First-principles data

compound, system, functional, remark, result
(100) facet of HfF₄, "ligand transfer F* + Sn(CH3)4 → CH3* + SnF(CH3)3, which hands CH3 to a top Hf atom (originally bonded to 6 F), 1.52 nm² cell", ωB97M-V//r2SCAN+rVV10, r2SCAN+rVV10 missed its lab check on barriers; a more strongly bound state lies off this path, "overall barrier (largest rise from any state to a later one, desorption included) 1.83 eV"
N in-diffusion at the Al-terminated (110) surface of γ-TiAl, "indices of the four-atom cell, the most weakly bound atom of an adsorbed layer of 4.4 N atoms/nm² (3 per cell), with the others left on the surface, from its most stable site up to 2.15 Å deep to that 2.15 to 5 Å deep", rev-vdW-DF2, not checked against measurements; the shallow and deep sites lie at nearly one depth, overall barrier (without zero-point energy) 2.13 eV; zero-point correction to the barrier -0.03 eV; rate prefactor (300 °C) 8e+12 s⁻¹
inward B transport at the tetragonal MoSi₂(110) surface terminated by both Mo and Si, "1.9 B atoms/nm², from its most stable site on the surface to that up to 2.15 Å deep", r2SCAN+rVV10 on rescaled rev-vdW-DF2 geometries, not checked against measurements; the highest saddle may be that of a move along the surface; the saddle leads to a state with a displaced host atom, overall barrier (without zero-point energy) 0.27 eV
outward diffusion of N at the ferromagnetic Ni(111) surface, "2.1 N atoms/nm², from its most stable site 2.15 to 4.3 Å deep to that up to 2.15 Å deep", rev-vdW-DF2, this method missed its lab check, overall barrier (without zero-point energy) 1.63 eV; zero-point correction to the barrier -0.01 eV; rate prefactor (300 °C) 7e+12 s⁻¹